Simulation summary

bare wurtzite ZnO(10-10), ligand transfer O* + MoF6 → O-MoF5* + F*, which hands F to a top Zn atom (originally bonded to 3 O), 1.34 nm² cell; r2SCAN+rVV10 (remark: the saddle may be that of another motion); r(F-Zn) at the TS, bond formed: 2.06 Å; r(Mo-O) at the TS, bond formed: 1.79 Å; molybdenum-fluorine distance in the transition-state geometry, for the bond that breaks: 3.11 Å; lower bound on ν‡, the imaginary frequency at the saddle point: 43 cm^-1